First-principles data

rSCAN run on Li4GeS3O (Cmc2_1) (remark: doubtful: it includes the strain energy of another functional's geometry) finished: formation energy referenced to the Cmcm phases of Li4GeO4 and Li4GeS4 = 61.92 meV per atom